{"compound": "reaction TiCp2* + H* → Ti(Cp)* + CpH* on Si-terminated C54-TiSi2(111)", "method": "r2SCAN+rVV10//rev-vdW-DF2", "remark": "this method puts whole depositions too far uphill", "reaction energy relative to isolated adsorbed species, without coadsorbate interactions [eV]": -0.42}
{"compound": "LaF₃(0001) surface", "system": "reaction La* + 3 F* + THF(g) → La vacancy + LaF3(THF)(g) at a top La atom (originally bonded to 9 F), cell area 1.33 nm²", "method": "HSE06-D3(BJ)//r2SCAN+rVV10", "remark": "not checked against measurements", "overall reaction energy per removed atom [eV]": 4.85}
{"compound": "(101) face of low cristobalite (SiO₂) bearing 4.9 F atoms per nm²", "system": "etch step (*O)SiF3 + HF(g) + NH3(g) → *OH + NH3(g) + SiF4(g) (HF breaking the last Si-O back bond, with NH3 as the proton's relay; once the site has reacted with 2 HF), in-plane cell area of 1.63 nm²", "method": "r2SCAN+rVV10", "vacuum-aligned HOMO level of the starting slab [eV]": -9.17, "E_LUMO − E_vac of the slab before reaction [eV]": -2.26, "E_HOMO of the reacted slab (E_vac = 0, any gas product removed) [eV]": -9.21, "vacuum-aligned lowest unoccupied level of the product slab, free of gaseous products [eV]": -2.24}
{"compound": "Si0.5Ge0.5(100)-(2×1), with one H on each dimer atom", "system": "C atom (in C7H7O; bonded to 3 C) of reacted benzaldehyde (turned into C7H7O (with H from the slab, on Si)), coverage 0.82 per nm²", "method": "HSE06 ΔSCF on r2SCAN+rVV10 geometries", "remark": "not checked against measurements; one random arrangement of the alloy; other products may be lower", "core-level C 1s binding-energy shift (relative to C bonded to 3 C in gaseous benzaldehyde) [eV]": -1.41}
{"compound": "Ir substituted at the Zr position in non-crystalline Zr₄₁Si₁₁N₄₈", "system": "site average", "method": "PBEsol on r2SCAN geometries", "remark": "not checked against measurements; a learned potential made the glass", "substitution energy relative to bulk Ir and bulk Zr [eV]": 4.13}
{"compound": "HfCl₄ adsorbed on the clean Ni(100) surface", "system": "not dissociated, surface concentration 1.04E14 cm-2", "method": "r2SCAN+rVV10", "surface deformation energy [eV]": 0.53, "adsorbate distortion energy [eV]": 2.89, "interaction energy (E_int) of the distorted fragments, adsorbate and surface [eV]": -6.45, "nonlocal dispersion component of E_ads [eV]": -0.76, "ΔZPE_ads [eV]": 0.02, "top harmonic vibrational wavenumber of the adsorbate [cm^-1]": 305}
{"compound": "an isolated pair of neutral P and Sc atoms", "system": "lowest electronic state found, head-on collision, by centre-of-mass energy", "method": "scalar-relativistic PBE0", "remark": "not checked against measurements", "internuclear separation at closest approach for E = 1000 eV [Å]": 0.4437, "internuclear separation at closest approach for E = 3000 eV [Å]": 0.2878}
{"compound": "gas-phase EI fragmentation CdCl₂ + e⁻ → [CdCl]⁺ + Cl + 2e⁻", "method": "CCSD(T)//ωB97X-D3(BJ)", "remark": "not checked against measurements", "thermochemical threshold at 0 K [eV]": 12.52}
{"compound": "Si", "space_group": "P6₃/mmc", "system": "interstitial He at the I3 (T2) stacking fault on (0001), net charge 0 e", "method": "PBEsol on rescaled r2SCAN geometries (VASP)", "remark": "not checked against measurements", "segregation energy at the most favorable site in or next to the fault (negative if bound) [eV]": -0.003}
{"compound": "hydrolytic cleavage of the silicon–nitrogen bond of the SiCN model compound Si(NH₂)₃-N(CH₃)₂ facilitated by aqueous H₃PO₄", "system": "3 additional explicit H₂O, etchant at 1 mol L⁻¹, associative reaction path", "method": "LC-ωPBE-D3(BJ)/SMD//B3LYP-D4", "remark": "this method missed its lab check", "Gibbs energy ΔG of the post-reactive complex relative to the reactants at infinite separation (25 °C) [kJ/mol]": -162.4}
{"compound": "(110) surface of molybdenum with a 2×1 superstructure of oxygen in threefold hollows at half-monolayer coverage", "system": "surface Mo atom (bonded to O and 10 Mo, and to O and C of the adsorbate; 1.1 Å below the adsorbate-free surface's top heavy atom) beside reacted tricarbonyl(1,3-cyclohexadiene)ruthenium (split into C8H8O2Ru (on Mo and O) and CO (on Mo)), at a coverage of 0.89/nm²", "method": "PBEsol ΔSCF on r2SCAN+rVV10 geometries", "remark": "its lab check passed, but had no case like this; other products may be lower", "EB(Mo 3d5/2) (EF = 0, calibrated to one experimental line) [eV]": 228.23, "Mo 3d5/2 core-level shift with respect to the substrate line [eV]": 0.33}
{"compound": "wurtzite Al₀.₇₅Sc₀.₂₅N with 16.7% Y on the cation sublattice", "system": "(0001) epitaxial film, +1% biaxial strain, alloy modeled by one Al₂₈Sc₁₂Y₈N₄₈ SQS", "method": "r2SCAN+rVV10", "effective coordination number around N": 3.6, "average bond distance of N to its bonded neighbors [Å]": 1.980}